Within HSE06 + SOC, marcasite-type iron diselenide is found to have an intrinsic carrier conc. (T = 900 K) of 6.2e+15 cm^-3. Within r2SCAN + SOC, HfZnSr2S5 (#36) is found to have an intrinsic carrier conc. (T = 600 K) of 1.6e+14 cm^-3. Sc2Ni2O7 (#227) was studied in HSE06 + SOC, where its intrinsic carrier conc. (T = 900 K) equals 1.8e+15 cm^-3. Within HSE06 + SOC, ordered InSe0.75S0.25 (#186) is found to have an intrinsic carrier conc. (T = 600 K) of 7.7e+13 cm^-3. Within HSE06 + SOC, alpha-plumbic oxide (#60) is found to have an intrinsic carrier conc. (T = 300 K) of 1e+17 cm^-3, an intrinsic carrier conc. (T = 600 K) of 3.3e+18 cm^-3 and an intrinsic carrier conc. (T = 900 K) of 1.4e+19 cm^-3. Hg2GeSiAs4 (#82) was studied in HSE06 + SOC, where its intrinsic carrier conc. (T = 300 K) equals 5e+16 cm^-3, its intrinsic carrier conc. (T = 600 K) equals 5.6e+17 cm^-3 and its intrinsic carrier conc. (T = 900 K) equals 2e+18 cm^-3. Cu2La2O2TeSe (#99) was studied in HSE06 + SOC, where its intrinsic carrier conc. (T = 900 K) equals 9.2e+13 cm^-3. beta-zirconium(II) iodide was studied in HSE06 + SOC, where its intrinsic carrier conc. (T = 300 K) equals 2.4e+14 cm^-3. Within HSE06 + SOC, Ta2SnSrO7 (#119) is found to have an intrinsic carrier conc. (T = 600 K) of 2.5e+14 cm^-3. AgBaSF (#129) was studied in r2SCAN + SOC, where its intrinsic carrier conc. (T = 900 K) equals 8.3e+14 cm^-3. Within HSE06 + SOC, Bi4O4Se3 (#38) is found to have an intrinsic carrier conc. (T = 300 K) of 2.9e+13 cm^-3. Within HSE06 + SOC, TeSe5 (#5) is found to have an intrinsic carrier conc. (T = 600 K) of 2e+14 cm^-3. Within HSE06 + SOC, BiBa4AsO (#107) is found to have an intrinsic carrier conc. (T = 300 K) of 6e+12 cm^-3. ZnTe (zinc telluride) (#181) was studied in HSE06 + SOC, where its intrinsic carrier conc. (T = 600 K) equals 9e+13 cm^-3. Y3CuGeS7 (P63) was studied in r2SCAN + SOC, where its intrinsic carrier conc. (T = 900 K) equals 5.4e+14 cm^-3. monoclinic lanthanum disulphide was studied in HSE06 + SOC, where its intrinsic carrier conc. (T = 600 K) equals 1.5e+14 cm^-3. Within HSE06 + SOC, CuInSe2 (P-4m2) is found to have an intrinsic carrier conc. (T = 600 K) of 2.6e+16 cm^-3 and an intrinsic carrier conc. (T = 900 K) of 4.2e+17 cm^-3. In2GeS4 (Pnma) was studied in HSE06 + SOC, where its intrinsic carrier conc. (T = 600 K) equals 1.1e+14 cm^-3. Within r2SCAN + SOC, La3(BO3)S3 (P-1) is found to have an intrinsic carrier conc. (T = 900 K) of 6e+14 cm^-3. Within HSE06 + SOC, BiIn3S6 (P21/m) is found to have an intrinsic carrier conc. (T = 900 K) of 1.3e+15 cm^-3. ordered Sr3Sb0.5P1.5 (#11) was studied in HSE06 + SOC, where its intrinsic carrier conc. (T = 600 K) equals 2.2e+14 cm^-3. GeNb2O6 (#15) was studied in r2SCAN + SOC, where its intrinsic carrier conc. (T = 900 K) equals 1.6e+15 cm^-3. Ca5Te4Se (Immm) was studied in HSE06 + SOC, where its intrinsic carrier conc. (T = 900 K) equals 1.7e+14 cm^-3. caesium bismuth bromide perovskite was studied in r2SCAN + SOC, where its intrinsic carrier conc. (T = 900 K) equals 1.1e+15 cm^-3.